compound, space group, system, theory, result
tetragonal NaCuAl2Te4, I-4, -, r²SCAN+rVV10, magnetic moment per atom 0.0 μ_B/atom
orthorhombic Ru2Ir2BeSi2, Pnma, -, DFT-PBEsol, shear modulus 135 GPa; modulus of elasticity in tension 349 GPa
SrPbLa2Ni2Ru2O12, P1, -, DFT (r2SCAN), volume per atom 12 Å³ per atom
Pb4Hf3TiO12, Pc, -, "r²SCAN with the gap of HSE06, with independent particles", largest principal refractive index at 532 nm 2.39
CuAl2-type Ta2Ni, I4/mcm, "(211) surface, no spin", DFT (r2SCAN), surface energy σ 2.8 J/m^2
monoclinic lutetium titanate (Lu2Ti2O7), P21, -, r²SCAN+U, formation enthalpy -3.6 eV/atom
cubic LiZr4Rh4Cu3Sn4, P-43m, -, hybrid DFT (HSE06), theoretical bandgap energy 0.3 eV
rhombohedral Cs4Dy3BiS8(01-15) slab, R-3m, -, DFT (r2SCAN), surface energy σ 0.4 J/m^2